Zn2Au2Co2ZrHf (space group P-4m2) / TM / density of states within about 0.2 eV of the Fermi level 0.450 states/eV per atom / spin polarisation near the Fermi level 8.75 % / largest spin moment on one atom 1.488 μB